Simulation summary

With r2SCAN, we obtain for TaAlB in Cmcm a lattice constant a of 3.316 Å, a lattice constant b of 14.57 Å, a lattice constant c of 3.091 Å, a density of 9.733 g/cm³, a mean distance to the nearest neighbour of 2.227 Å and a mean distance from Al to its 9 nearest neighbours of 2.706 Å.
With r2SCAN, we obtain for BaScSiF in P4/nmm a mean electron effective mass of 2.42 electron masses.